1. Cl diffusion along the coherent interface of Ir(111) with Ru(0001), matched at 1:1 surface cells, rotated by 0°, Ru strained by 0.5% and 0.5%: r2SCAN (remark: this method missed its lab check; an idealized interface; the defect probably lies lower away from the interface) change in diffusion activation energy from bulk to boundary (direction of lowest activation energy) 0.29 eV, difference between grain-boundary and bulk activation energies plus segregation energy (lowest-barrier direction) -0.21 eV
2. diffusion of F along the coincidence interface between Cu(111) and N-terminated TiN(111), matched at 4:3 surface cells, rotated by 30°, TiN strained by -2.4% and -2.4%: r2SCAN (remark: this method missed its lab check; an idealized interface; some host atoms leave their sites in the lowest form) change in diffusion activation energy from bulk to boundary (direction of lowest activation energy) -0.41 eV, difference between grain-boundary and bulk activation energies plus segregation energy (lowest-barrier direction) -1.28 eV
3. Cl diffusion in the Σ9 symmetric tilt grain boundary of fcc Cu with (221) boundary plane and [11̄0] tilt axis: RPBE (remark: the same calculation in r2SCAN missed its lab check; may depend on the cell's width) change in diffusion activation energy from bulk to boundary (direction of lowest activation energy) -0.67 eV, difference between grain-boundary and bulk activation energies plus segregation energy (lowest-barrier direction) -1.36 eV